Q: What does r2SCAN give for Mg3 N6 Sc2 Ta1 in C2/m?
A: The density of states at the Fermi energy is 0.28 per eV per atom.

Q: What does r²SCAN+rVV10 give for C₁₁H₁₃BrO in P2₁?
A: The heat of formation is -0.12 eV/atom.

Task: estimate the r²SCAN+rVV10 result for LaCeH2Cl4 in P-6m2.
Answer: net magnetic moment μ 0.00 μB per atom

Q: What does r2SCAN give for Ta2Pd3S8 in Pbam?
A: The electron effective mass is 0.78 m_e.

Q: What does r2SCAN give for Ca2 Na3 O6 Ta1 in Fddd?
A: The mean Bader charge on sodium atoms is 0.86 e, the mean Bader charge on calcium atoms is 1.54 e, the mean Bader charge on tantalum atoms is 2.94 e and the mean Bader charge on oxygen atoms is -1.44 e.

Task: estimate the r2SCAN result for Al6 Au2 Pt1 in Immm.
Answer: density of states at the Fermi energy 0.32 per eV per atom

Q: What does r2SCAN give for As1 Mn2 P1 in Pmma?
A: The ε2^inter(0.5 eV) is 67, the ε2^inter(0.75 eV) is 56, the ε2^inter(1 eV) is 27, the ε2^inter(1.25 eV) is 20, the ε2^inter(1.5 eV) is 16 and the ε2^inter(2 eV) is 13.

Task: estimate the r2SCAN result for Ge1 N1 Sn1 Y4 in Cmcm.
Answer: total spin moment (SOC included) 0.49 μB per formula unit

Q: What does r2SCAN give for O6 Pb1 U1 Zr1 in P3̄1c?
A: The DOS effective mass md* of the conduction band is 20 m_e, the Nc at room temperature is 2.2e+21 cm^-3, the energy offset of the second conduction band from the first is 0.00 eV, the mh* is 1.3 m_e, the density of states effective mass of holes is 1.5 m_e and the NV (300 K) is 4.4e+19 cm^-3.

Q: What does r2SCAN give for Cs2 F6 Tl1 Yb1 in Fm3̄m?
A: The saturation magnetization is 0.053 T.

Task: estimate the r2SCAN result for Al1 Fe2 Mn1 in I4mm.
Answer: ρλ product along the least favorable axis 42.2 ×10⁻¹⁶ Ω m²

Q: What does r2SCAN give for Hf2 N1 Pt1 Ti1 in P4/mmm?
A: The Ti-projected spin moment magnitude from a calculation with spin-orbit coupling is 0.25 μB.

Task: estimate the r²SCAN with spin–orbit coupling result for AlSiP in P3m1.
Answer: SOC-corrected r2SCAN band gap 1.27 eV

Q: What does r²SCAN+rVV10 give for C₆HCl₄NO₂ in P1̄?
A: The mean Bader charge on carbon atoms is 0.16 e, the mean Bader charge on hydrogen atoms is 0.14 e, the mean Bader charge on oxygen atoms is -0.45 e, the mean Bader charge on nitrogen atoms is 0.43 e and the mean Bader charge on chlorine atoms is -0.16 e.

Task: estimate the r²SCAN+rVV10 result for Se1 Ta2 Te3 in P6̄m2.
Answer: mean Bader charge on tantalum atoms 1.38 e, mean Bader charge on tellurium atoms -0.63 e and mean Bader charge on selenium atoms -0.87 e

Q: What does r²SCAN+U give for Ca1 Fe1 Mg14 O16 in Pmmm?
A: The DOS effective mass md* of the conduction band is 0.37 m_e, the Nc at room temperature is 5.6e+18 cm^-3, the splitting between the lowest CB and the next like-spin CB is 0.31 eV, the mh* is 22 m_e, the density of states effective mass of holes is 11 m_e and the NV (300 K) is 9.3e+20 cm^-3.

Q: What does r2SCAN give for Ba1 O17 Si5 Y4 in P2₁/m?
A: The effective mass of electrons at an angle of 6° to [101] is 0.50 m_e, the me*[010] is 0.51 m_e and the effective mass of electrons at an angle of 7° to [101̄] is 0.53 m_e.

Q: What does r2SCAN give for RhRuSe4 in P21/c?
A: The ⟨V_Bader⟩(Rh) is 15.7 Å^3, the ⟨V_Bader⟩(Ru) is 15.3 Å^3 and the ⟨V_Bader⟩(Se) is 19.3 Å^3.

Task: estimate the r2SCAN result for Cr2 Pt4 Rh3 in C2/m.
Answer: ρλ product along the least favorable axis 13.7 ×10⁻¹⁶ Ω m²

Task: estimate the r2SCAN result for Al3 Au1 Ni1 Rh1 Zr3 in P6̄.
Answer: free-carrier plasma energy without interband screening 2.94 eV, smallest principal Drude plasma energy ħω_p 0.75 eV, lowest plasmon energy ħω_pl 15.95 eV, fraction of incident sunlight absorbed by an opaque specimen 43 %, visible transmittance T_vis at a film thickness of 10 nm 19 % and width of the hyperbolic frequency range 0.24 eV

Q: What does r²SCAN with spin–orbit coupling give for K2SeS2 in Cmc21?
A: The VB spin splitting is 1 meV, the conduction-band spin splitting is 0.00 meV and the CB spin-splitting coefficient α is 0.20 eV Å.

Task: estimate the r2SCAN result for Au2 Rh1 Y1 in P4/mmm.
Answer: mean Bader charge on yttrium atoms 1.78 e, mean Bader charge on rhodium atoms -0.51 e and mean Bader charge on gold atoms -0.63 e

Task: estimate the r²SCAN+U shifted to the HSE06 gap result for Fe1 O5 P1 Zn1 in Cc.
Answer: long-wavelength index of refraction 1.85, high-frequency relative permittivity 3.42, n(589 nm) 1.90, zero-frequency electronic birefringence Δn(0) 0.171, birefringence Δn at 589 nm 0.207 and Vd 21

Task: estimate the r2SCAN result for Ga1 Hf4 In1 N2 in P6̄m2.
Answer: N(EF) including spin-orbit coupling 0.26 per eV per atom